First-principles data

With RPBE//rev-vdW-DF2, we obtain for CpH adsorbed on Si-terminated tetragonal MoSi2(112) (remark: the same calculation in rev-vdW-DF2 missed its lab check on binding energies) a harmonic free energy of adsorption at 10 Pa (200 °C) of 0.58 eV, a harmonic free energy of adsorption at 10 Pa (300 °C) of 0.87 eV and a harmonic free energy of adsorption at 10 Pa (400 °C) of 1.15 eV. Calculations on surface-bound H2 on aluminum-terminated Al3Ti(110) with rev-vdW-DF2 (remark: this method missed its lab check on binding energies) yield a harmonic free energy of adsorption at 10 Pa (200 °C) of 0.61 eV, a harmonic free energy of adsorption at 10 Pa (300 °C) of 0.74 eV and a harmonic free energy of adsorption at 10 Pa (400 °C) of 0.86 eV.